DFT results

formula, space group, functional, result, observed
YCoC, Cmcm, DFT-r2SCAN, D_calc 5.47 g/cm3; cohesive energy Ec 5.67 eV per atom; density of states at the Fermi level 0.339 per eV per atom, -
tetragonal Mo3GeSi5, P-4m2, DFT-r2SCAN, D_calc 6.78 g/cm3; ΔE vs. competing phases 26 meV per atom; cohesive energy Ec 5.29 eV per atom; density of states at the Fermi level 0.07 per eV per atom, -
tetragonal SrMn2GaGe (strontium manganese gallium germanide), I4mm, DFT-r2SCAN, D_calc 5.49 g/cm3; ΔE vs. competing phases 36 meV per atom; cohesive energy Ec 3.41 eV per atom; density of states at the Fermi level 0.44 per eV per atom, -
orthorhombic NiCrO4 (nickel chromium oxide), Cmcm, r2SCAN+U, D_calc 4.19 g/cm3; ΔE vs. competing phases -105 meV per atom, -
triclinic SrScO (strontium scandium oxide), P-1, DFT-r2SCAN, D_calc 3.07 g/cm3; ΔE vs. competing phases 53 meV per atom; cohesive energy Ec 4.98 eV per atom; density of states at the Fermi level 0.29 per eV per atom, -
CaMnAl2O6, P212121, r2SCAN+U, D_calc 4.16 g/cm3; ΔE vs. competing phases 10 meV per atom, -
tetragonal CuInAlTe4 (copper indium aluminum telluride), I-4, r2SCAN+rVV10, D_calc 5.55 g/cm3; ΔE vs. competing phases 51 meV per atom; cohesive energy Ec 3.26 eV per atom; density of states at the Fermi level 0.73 per eV per atom, -
SrRu2SiBi2, P21/m, DFT-r2SCAN, D_calc 8.61 g/cm3; ΔE vs. competing phases 88 meV per atom; cohesive energy Ec 4.42 eV per atom; density of states at the Fermi level 0.48 per eV per atom, -
trigonal GeV2S4, P-3m1, DFT-r2SCAN, D_calc 3.80 g/cm3; ΔE vs. competing phases 44 meV per atom; cohesive energy Ec 4.52 eV per atom, -
monoclinic Ag3Ga2P3 (silver gallium phosphide), C2/m, r2SCAN+rVV10, D_calc 6.00 g/cm3; ΔE vs. competing phases 84 meV per atom; cohesive energy Ec 3.46 eV per atom; density of states at the Fermi level 0.13 per eV per atom, -
monoclinic SrC2 (strontium carbide), C2/m, DFT-PBEsol, D_calc 3.72 g/cm3; ΔE vs. competing phases 130 meV per atom, "SrC2 (tetragonal, I4/mmm): density = 3.2 g/cm³"
rhombohedral MgSn2Sb2 (magnesium tin antimonide), R-3m, r2SCAN+rVV10, D_calc 6.00 g/cm3; ΔE vs. competing phases 42 meV per atom; cohesive energy Ec 3.00 eV per atom; density of states at the Fermi level 0.22 per eV per atom, -
Ti4Co8Sn3Si, I4/mmm, DFT-r2SCAN, D_calc 8.16 g/cm3; ΔE vs. competing phases 10 meV per atom; cohesive energy Ec 4.88 eV per atom; density of states at the Fermi level 0.20 per eV per atom, -
SrSi2-type BaSi2, -, r2SCAN+rVV10, D_calc 4.25 g/cm3; ΔE vs. competing phases -17 meV per atom; cohesive energy Ec 4.42 eV per atom, "BaSi2 (orthorhombic BaSi2 type, Pnma): density = 3.68 g/cm³"
cubic double perovskite Ba2ScOsO6, -, DFT-r2SCAN, D_calc 7.41 g/cm3; cohesive energy Ec 6.12 eV per atom, -
orthorhombic SrNb2O5 (strontium niobium oxide), Pmmm, DFT-r2SCAN, D_calc 5.60 g/cm3; ΔE vs. competing phases 227 meV per atom; cohesive energy Ec 6.41 eV per atom; density of states at the Fermi level 0.23 per eV per atom, -